DFT results

When a neutral H$_{i}$ center in body-centered cubic Rb (32-atom simulation cell) is calculated with DFT-PBEsol, the maximum atomic displacement in the host lattice is 0.342 Å.
When a neutral N$_{i}$ center in Hf$_2$CN (R$\bar{3}$m) (28-atom simulation cell) is calculated with DFT-PBEsol, the maximum atomic displacement in the host lattice is 0.192 Å.
We ran DFT (LDA) on a neutral As interstitial in Ga4AlAs5 (Cm) (30-atom cell) and found that its maximum atomic displacement in the host lattice is 1.302 Å.
When a neutral Cu interstitial in MgHgZn2S4 (P3m1) (32-atom cell) is calculated with DFT-PBE, the maximum atomic displacement in the host lattice is 0.144 Å.
When a neutral F$_{i}$ center in rutile MnO$_2$ (24-atom simulation cell) is calculated with DFT-PBEsol, the maximum atomic displacement in the host lattice is 0.369 Å.
We ran r2SCAN+D3(BJ) on a neutral H$_{i}$ center in TaWSe$_4$ (P$\bar{3}$m1) (36-atom simulation cell) and found that its maximum atomic displacement in the host lattice is 0.080 Å.
We ran DFT (r2SCAN) on a neutral P$_{i}$ center in Y$_2$PCl$_3$ (P4/mmm) (24-atom simulation cell) and found that its maximum atomic displacement in the host lattice is 0.248 Å.
When a neutral Xe$_{i}$ center in wurtzite CdO (36-atom simulation cell) is calculated with DFT (r2SCAN), the maximum atomic displacement in the host lattice is 1.587 Å.
When a neutral Cu interstitial in SnGe3Si2N8 (Pm) (28-atom cell) is calculated with DFT-PBE, the maximum atomic displacement in the host lattice is 2.143 Å.
We ran DFT-PBEsol on a neutral H$_{i}$ center in Na$_3$Cr$_3$GeO$_8$ (P2/m) (30-atom simulation cell) and found that its maximum atomic displacement in the host lattice is 0.520 Å.
We ran DFT-PBEsol on a neutral O$_{i}$ center in Li$_2$TaNbO$_6$ (R3) (40-atom simulation cell) and found that its maximum atomic displacement in the host lattice is 0.776 Å.
When a neutral O$_{i}$ center in In$_4$Te$_3$ (R$\bar{3}$m) (28-atom simulation cell) is calculated with DFT (r2SCAN), the maximum atomic displacement in the host lattice is 0.768 Å.
We ran DFT (r2SCAN) on a neutral O$_{i}$ center in NaLiSiH$_6$ (F$\bar{4}$3m) (36-atom simulation cell) and found that its maximum atomic displacement in the host lattice is 1.430 Å.
We ran DFT-PBEsol on a neutral Li$_{i}$ center in ordered Si$_{0.5}$Ge$_{0.5}$ (Imm2) ((110)-oriented, in-plane biaxial strain of +1.2%, supercell size 32 atoms) and found that its maximum atomic displacement in the host lattice is 0.089 Å.
When a neutral B$_{i}$ center in simple cubic Ge (32-atom simulation cell) is calculated with DFT (r2SCAN), the maximum atomic displacement in the host lattice is 0.079 Å.
When a neutral H$_{i}$ center in Bi$_2$Ru$_2$O$_7$ (I4$_1$/amd) (44-atom simulation cell) is calculated with DFT (r2SCAN), the maximum atomic displacement in the host lattice is 0.288 Å.
When a neutral B interstitial in alpha-B2O3 (P3121) (45-atom cell) is calculated with DFT-PBEsol, the maximum atomic displacement in the host lattice is 0.865 Å.
We ran DFT-PBE on a neutral O$_{i}$ center in Al$_3$NO$_3$ (R$\bar{3}$m) (28-atom simulation cell) and found that its maximum atomic displacement in the host lattice is 0.576 Å.
When a neutral H interstitial in MoTaS4 (P-6m2) (24-atom cell) is calculated with PBE+D3(BJ), the maximum atomic displacement in the host lattice is 0.165 Å.
We ran DFT (r2SCAN) on a neutral O$_{i}$ center in MgInAlO$_4$ (Imma) (28-atom simulation cell) and found that its maximum atomic displacement in the host lattice is 0.821 Å.
When a neutral Li$_{i}$ center in Li$_2$SnWO$_6$ (R3) (40-atom simulation cell) is calculated with DFT-PBEsol, the maximum atomic displacement in the host lattice is 0.521 Å.
We ran DFT (LDA) on a neutral O$_{i}$ center in ordered In$_{0.5}$Al$_{0.5}$N (I$\bar{4}$2d) (32-atom simulation cell) and found that its maximum atomic displacement in the host lattice is 0.620 Å.
We ran DFT (r2SCAN) on a neutral V$_{Si}$ center (site 1 of 4) in Sn$_2$Si$_4$C$_5$Ge (P3m1) (36-atom simulation cell) and found that its maximum atomic displacement in the host lattice is 0.380 Å.
We ran DFT-PBE on a neutral Cu interstitial in wurtzite BP (P63mc) (36-atom cell) and found that its maximum atomic displacement in the host lattice is 0.076 Å.